* ScAl(BO3)2 (R-3, No. 148): r²SCAN+rVV10 electron effective mass 3.59 m₀
* Zn3TeS2 (Cc, No. 9): r²SCAN+rVV10, without spin-orbit coupling, over all directions electron effective mass 0.17 m₀
* BaGa2B2O7 (Cmcm, No. 63): HSE06 with spin-orbit coupling where it matters, over all directions electron effective mass 0.44 m₀
* Cd2ZnS3 (Imm2): r²SCAN+rVV10, without spin-orbit coupling, over all directions electron effective mass 0.17 m₀
* Mg2ZnO3 (I4/mmm): r²SCAN, without spin-orbit coupling, over all directions electron effective mass 0.33 m₀
* BeGeN2 (Pmc2_1, No. 26): HSE06 with spin-orbit coupling where it matters, over all directions electron effective mass 0.31 m₀
* wurtz-stannite Cu2HgSiS4: r²SCAN+rVV10, without spin-orbit coupling, over all directions electron effective mass 0.23 m₀
* Lu3Ga5O12 garnet: HSE06 with spin-orbit coupling where it matters, over all directions electron effective mass 0.33 m₀
* tricalcium aluminate (Ca3Al2O6) (I4/mmm, No. 139): DFT-r2SCAN electron effective mass 0.72 m₀
* Ag24OS7F8 (R3): r²SCAN, without spin-orbit coupling, over all directions electron effective mass 0.39 m₀
* BiScS3 (Pnma, No. 62): r²SCAN+rVV10 electron effective mass 0.42 m₀
* Sr5Ge2N6 (C2/c): r²SCAN+rVV10, without spin-orbit coupling, over all directions electron effective mass 0.31 m₀